Simulation summary

Calculations on NaAg2BiCl6 (R3) with PET-OMat-S (machine-learned potential) yield a V/N of 27.1 Å^3/atom.
Calculations on scandium(III) telluride (Sc2Te3) (P21/m) with rev-vdW-DF2 (remark: doubtful: the gap is so narrow that the bands may be inverted) yield a directionally averaged hole effective mass (harmonic mean) of 0.213 m_0.
With PBEsol+D3(BJ), we obtain for AlN (F-43m) (+1.5% uniaxial strain along [001]) an E_strain of 1.210 meV atom⁻¹ and a σ (uniaxial, tension positive) of 2.721 GPa.
With DFT-PBEsol, we obtain for Mg2CdHg4Te7 (R3m) an arithmetic mean of the Voigt and Reuss shear moduli of 13.03 GPa, a polycrystalline Young's modulus (Hill) of 35.26 GPa, an elastic stiffness c11 of 62.34 GPa, an elastic stiffness c12 of 32.11 GPa, an elastic stiffness c13 of 26.88 GPa and an elastic stiffness c33 of 62.78 GPa.
Calculations on HfNbMo2 (Pm) with vdW-DF-cx yield an electronic DOS in a window of about ±0.2 eV centered on the Fermi energy of 0.972 states/eV per atom and a ⟨vF⟩ of 4.464 10⁵ m/s.
Calculations on TaNbP2 (Pmm2) (+1.5% biaxial strain in the (010) plane) with PET-OMat-S (machine-learned potential) yield a V/N of 16.3 Å^3/atom.
Calculations on Cd3Sn3S4Se2 (P3m1) with PET-OMat-S (machine-learned potential) yield an arithmetic mean of the Voigt and Reuss shear moduli of 20.24 GPa, a polycrystalline Young's modulus (Hill) of 54.23 GPa, an elastic stiffness c11 of 82.23 GPa, an elastic stiffness c12 of 41.99 GPa, an elastic stiffness c13 of 43.85 GPa and an elastic stiffness c33 of 83.74 GPa.
Calculations on MgScNO (Pmma) with hybrid DFT (HSE06) yield a computed smallest valence-to-conduction band gap at the same k-point of 3.355 eV, a directionally averaged hole effective mass (harmonic mean) of 0.557 m_0, an arithmetic mean of the Voigt and Reuss shear moduli of 68.55 GPa, a polycrystalline Young's modulus (Hill) of 178.2 GPa, a Poisson's ratio (Hill) of 0.300 and a longitudinal sound velocity vl (polycrystalline) of 8.463 km/s.
With hybrid DFT (HSE06), we obtain for ZrCuIn (P63mc) a V/N of 19.1 Å^3/atom.
Calculations on IrSF (P3m1) (at 6 GPa) with vdW-DF-C09 yield a lowest zone-center optical phonon frequency (negative if imaginary) of 278.0 1/cm.
With r²SCAN+D3(BJ)-ATM, we obtain for BaBi2B2O7 (R32) an orientationally averaged electronic relative permittivity εr,∞ of 4.059, a n_avg (long-wavelength limit, mean over directions) of 2.015 and an optical anisotropy Δn (ne − no) of -0.260.
With DFT (r2SCAN), we obtain for MnPtNi2N (P4/mmm) an electronic DOS in a window of about ±0.4 eV centered on the Fermi energy of 0.699 states/eV per atom, a spin polarization ratio near the Fermi energy of -25.80 % and a maximum spin magnetic moment on a single atom of 3.332 μ_B.
Calculations on Rb3AuBr2 (Immm) with SG4 yield a directionally averaged hole effective mass (harmonic mean) of 1.994 m_0.
Calculations on Mg6SnPbNF (F-43m) with SevenNet-0 (machine-learned potential) yield an arithmetic mean of the Voigt and Reuss shear moduli of 22.39 GPa, a polycrystalline Young's modulus (Hill) of 59.60 GPa, an elastic stiffness c11 of 83.33 GPa, an elastic stiffness c12 of 46.39 GPa, an elastic stiffness c44 of 25.47 GPa and a Poisson's ratio (Hill) of 0.331.
Calculations on K2GeSeTe (P21/m) with DFT (r2SCAN) yield an average nearest-neighbor distance for germanium atoms of 2.395 Å.
With hybrid DFT (HSE06), we obtain for MgSrCu2 (P63/mmc) (remark: doubtful: it includes the strain energy of another functional's geometry) a formation energy of -0.07 eV atom⁻¹.